Calculated properties

crystal, space group, system, functional, remark, result
NiFeB2, P2_1/m, -, vdW-DF-cx, -, electronic density of states near the Fermi level (within about 0.2 eV) 0.391 states/eV per atom
RuRhAl2, -, "(110) film, about 10 Å thick", r2SCAN, -, electronic density of states near the Fermi level (within about 0.2 eV) 0.527 states/eV per atom
L10 GaMn, -, -, PBEsol, -, electronic density of states near the Fermi level (within about 0.2 eV) 0.462 states/eV per atom; average Fermi velocity 5.264 10⁵ m/s; spin polarization near the Fermi level -26.39 %; largest atomic spin magnetic moment 2.374 μB
NiTiSi2 (100) surface, Pmn2_1, film thickness 7.6 Å, PBE, -, electronic density of states near the Fermi level (within about 0.2 eV) 0.447 states/eV per atom
Ge3Si2C3 (11-20) surface, P3m1, film thickness 4.9 Å, PW91, -, electronic density of states near the Fermi level (within about 0.2 eV) 0.261 states/eV per atom
NbTa5N6 (10-10) surface, P-62m, film thickness 13.5 Å, PBEsol, -, electronic density of states near the Fermi level (within about 0.2 eV) 0.384 states/eV per atom
TiHf3CN3 (110) surface, P4mm, film thickness 6.8 Å, r²SCAN+rVV10, doubtful, electronic density of states near the Fermi level (within about 0.2 eV) 0.208 states/eV per atom
AgCo3 (100) surface, Pmmn, film thickness 8.2 Å, LDA (VWN), -, electronic density of states near the Fermi level (within about 0.2 eV) 1.177 states/eV per atom; spin polarization near the Fermi level -73.32 %; largest atomic spin magnetic moment 1.777 μB
RuCoAl2, P4/mmm, -, PW91, -, electronic density of states near the Fermi level (within about 0.2 eV) 0.543 states/eV per atom; average Fermi velocity 3.989 10⁵ m/s
InGaBi2, P-4m2, "(001) surface, 4.7 Å film", PBEsol, "doubtful: the k-mesh, or the interpolation on it, may be too coarse", electronic density of states near the Fermi level (within about 0.2 eV) 0.247 states/eV per atom
tetragonal FeTe, -, "ultrathin sheet, N = 4 layers", optB88-vdW, -, electronic density of states near the Fermi level (within about 0.2 eV) 0.669 states/eV per atom; spin polarization near the Fermi level 12.60 %; largest atomic spin magnetic moment 2.122 μB
RhRu2, P-3m1, -, LDA, -, electronic density of states near the Fermi level (within about 0.2 eV) 0.986 states/eV per atom; average Fermi velocity 5.507 10⁵ m/s